Simulation summary

[GGA-PBE] Al₃AgSn (Cm), under 5 GPa pressure: mean density of states in a window of roughly ±0.2 eV centred on E_F = 0.379 states/eV per atom
[r²SCAN] α-Ti (P6₃/mmc), biaxial ε_∥ = -1.6%, (0001) plane: mean density of states in a window of roughly ±0.2 eV centred on E_F = 0.888 states/eV per atom, average Fermi velocity = 3.119 10⁵ m/s, strain energy = 6.444 meV per atom, mean biaxial stress (tension positive) = -3.718 GPa
[GGA-PBEsol] LaMnZn₂ (P4/mmm), biaxial ε_∥ = -2.25%, (001) plane: mean density of states in a window of roughly ±0.2 eV centred on E_F = 0.739 states/eV per atom, average Fermi velocity = 3.949 10⁵ m/s, spin polarization ratio near the Fermi energy = -7.02 %, highest spin moment of any atom = 3.298 μB, strain energy = 4.150 meV per atom, mean biaxial stress (tension positive) = -1.628 GPa
[GGA-PBE] Ir2Pt2GeSi3 (Pm), +2% biaxial strain in the (001) plane, other dimensions held: mean density of states in a window of roughly ±0.2 eV centred on E_F = 0.160 states/eV per atom, strain energy = 15.10 meV per atom, mean biaxial stress (tension positive) = 7.616 GPa
[GGA-PBE] VMoN₂ (P3m1), biaxial ε_∥ = -1.5%, (0001) plane: mean density of states in a window of roughly ±0.2 eV centred on E_F = 0.380 states/eV per atom
[LDA] RePt9 (P-6m2), at 6 GPa: mean density of states in a window of roughly ±0.2 eV centred on E_F = 1.452 states/eV per atom
[LDA] CdZnSi (P6̄m2), under 12 GPa pressure: mean density of states in a window of roughly ±0.2 eV centred on E_F = 0.343 states/eV per atom
[GGA-PBE] BaNi2GeAs (C2/m), +1% uniaxial strain along [010]: mean density of states in a window of roughly ±0.2 eV centred on E_F = 0.650 states/eV per atom
[vdW-DF-C09] AuO2F6 (P-1), at 4.5 GPa (remark: doubtful: the average over energy may be far from the value at the Fermi level itself, and can even change the other way): mean density of states in a window of roughly ±0.2 eV centred on E_F = 0.774 states/eV per atom
[GGA-PBE] SrAl₂SnO₆ (P4/mmm): mean density of states in a window of roughly ±0.2 eV centred on E_F = 0.233 states/eV per atom
[rev-vdW-DF2] hcp Mg (P63/mmc): mean density of states in a window of roughly ±0.2 eV centred on E_F = 0.379 states/eV per atom, average Fermi velocity = 9.965 10⁵ m/s, Drude plasma energy ħω_p averaged over directions = 7.755 eV, ħω_p,ab = 7.535 eV, intraband plasma energy for polarisation parallel to the c axis = 8.177 eV, ρ × λ (directional average) = 9.440 10⁻¹⁶ Ω m²
[r²SCAN] V2CuAl (P3m1): mean density of states in a window of roughly ±0.2 eV centred on E_F = 0.929 states/eV per atom, average Fermi velocity = 2.507 10⁵ m/s
[r²SCAN] MnFeCo (I4mm), under +3.38% shear between [100] and [001]: mean density of states in a window of roughly ±0.2 eV centred on E_F = 0.760 states/eV per atom, average Fermi velocity = 3.553 10⁵ m/s, spin polarization ratio near the Fermi energy = -38.89 %, highest spin moment of any atom = 3.050 μB
[MS2] LaSe (Fm3̄m), in the LaTe lattice: mean density of states in a window of roughly ±0.2 eV centred on E_F = 0.732 states/eV per atom, average Fermi velocity = 5.897 10⁵ m/s
[LDA] YGa2 (P6/mmm), +1.5% uniaxial strain along [0001]: mean density of states in a window of roughly ±0.2 eV centred on E_F = 0.409 states/eV per atom, average Fermi velocity = 6.407 10⁵ m/s, strain energy = 0.648 meV per atom, longitudinal stress in uniaxial tension (+) or compression (−) = 1.140 GPa
[GGA-PBEsol] cubic Nb₃Sn: mean density of states in a window of roughly ±0.2 eV centred on E_F = 1.421 states/eV per atom